r2SCAN with spin-orbit coupling run on rock-salt ScAs (Fm-3m) finished: energy gap at the r²SCAN level with spin–orbit interaction = 0.00 eV
r2SCAN with spin-orbit coupling run on rhombohedral TlGe3SbTe5 (R3m, rhombohedral) finished: energy gap at the r²SCAN level with spin–orbit interaction = 0.17 eV
r2SCAN with spin-orbit coupling run on Sb8Te3 (R-3m) finished: energy gap at the r²SCAN level with spin–orbit interaction = 0.00 eV
r2SCAN with spin-orbit coupling run on chalcopyrite MgSnAs2 (I-42d, tetragonal) finished: energy gap at the r²SCAN level with spin–orbit interaction = 0.97 eV